First-principles data

rutile (titanium(IV) oxide), point defect Pd_{Ti}, charge +1, spin 1/2, about C1 symmetry, nucleus: Ti with 6 O at 1.82 to 2.19 Å, 2.19 Å from the atom with the most spin by r²SCAN on HSE06 geometries (remark: hardly checked against measurements for such a metal; a lower, rearranged state exists; in a test radical the isotropic part was over 25% off the all-electron value) -> ⁴⁷Ti isotropic hyperfine coupling constant 2.59 MHz, axial component of the ⁴⁷Ti hyperfine tensor, (A∥ − a_iso)/2 -0.13 MHz
tetragonal strontium titanium oxide, point defect Mn_{Ti}, charge -2, spin 5/2, about Ci symmetry, nucleus: Ti with 6 O at 1.81 to 2.03 Å, 3.88 Å from the atom with the most spin, mean of 4 alike by r²SCAN on HSE06 geometries (remark: hardly checked against measurements for such a metal; some of the distortion may be the host's own; in a test radical the isotropic part was over 25% off the all-electron value) -> ⁴⁷Ti isotropic hyperfine coupling constant -0.25 MHz, axial component of the ⁴⁷Ti hyperfine tensor, (A∥ − a_iso)/2 -0.19 MHz